Simulation summary

crystal  case  method  remark  result
clean β-Si3N4(0001) slab  surface Si atom (bonded to 3 N and H; 0.4 Å below the adsorbate-free surface's top heavy atom; one of 2 alike) beside reacted B2H6 (split into B2H5 (on N and Si) and H (on Si)), coverage 0.67 per nm²  HSE06 ΔSCF on r2SCAN+rVV10 geometries  its lab check passed, but had no case like this; the surface is metastable, as it has a lower form; other products may be lower  core-level Si 2p3/2 binding energy (from the vacuum level of the adsorbate-free surface, calibrated to one measured line) 107.21 eV; core-level Si 2p3/2 binding-energy shift (relative to the substrate's own line) 0.40 eV
Si(100)-(2×1) with the dangling bond of every dimer atom saturated by one H  surface Si atom (bonded to H and 3 Si, and to Co of the adsorbate; 0.1 Å below the adsorbate-free surface's top heavy atom) beside the adsorbed product of the step Si-H* + CoCp(CO)2 → Si-Co(CO)2* + CpH, coverage 0.85 per nm²  r2SCAN ΔSCF on r2SCAN+rVV10 geometries  its lab check passed, but had no case like this; the product may have lower forms  core-level Si 2p3/2 binding energy (from the vacuum level of the adsorbate-free surface, calibrated to one measured line) 104.37 eV; core-level Si 2p3/2 binding-energy shift (relative to the substrate's own line) 0.52 eV; initial-state part of the Si 2p3/2 shift (relative to the substrate's own line) 0.47 eV; final-state (screening) part of the Si 2p3/2 shift (relative to the substrate's own line) 0.05 eV
(2×1)-reconstructed Si0.5Ge0.5(100) with each dimer atom capped by a single Cl  surface Si atom (bonded to Si and 2 Ge, and to C of the adsorbate; 2.0 Å below the adsorbate-free surface's top heavy atom) beside reacted AlMe2Cl (split into CH3AlCl2 (with Cl from the slab, on Cl) and CH3 (on Si)), coverage 0.82 per nm²  r2SCAN ΔSCF on r2SCAN+rVV10 geometries  its lab check passed, but had no case like this; one random arrangement of the alloy; other products may be lower  core-level Si 2p3/2 binding energy (from the vacuum level of the adsorbate-free surface, calibrated to one measured line) 105.33 eV; core-level Si 2p3/2 binding-energy shift (relative to the substrate's own line) 0.02 eV; initial-state part of the Si 2p3/2 shift (relative to the substrate's own line) -0.19 eV; final-state (screening) part of the Si 2p3/2 shift (relative to the substrate's own line) 0.21 eV
dried amorphous SiO2, with strained, exposed Si and 1.4 free OH per nm²  surface Si atom (bonded to 4 O, and to Co of the adsorbate; 1.5 Å below the adsorbate-free surface's top heavy atom) beside intact adsorbed CoCp(CO)2, coverage 0.69 per nm²  HSE06 ΔSCF on r2SCAN+rVV10 geometries  its lab check passed, but had no case like this; one small patch, and a learned potential made the glass; the surface is metastable, as it has a lower form; at best metastable, as a reacted form is lower  core-level Si 2p3/2 binding energy (from the vacuum level of the adsorbate-free surface, calibrated to one measured line) 109.04 eV; core-level Si 2p3/2 binding-energy shift (relative to the substrate's own line) 0.19 eV